{"formula": "ordered Na₀.₅Li₀.₅O", "sg": "Cmcm", "xc": "DFT (PBEsol)", "remark": "doubtful: the cell and its end members may not have kept one structure", "energy of mixing from LiO and NaO in the P63/mmc structure [meV/atom]": 86.40}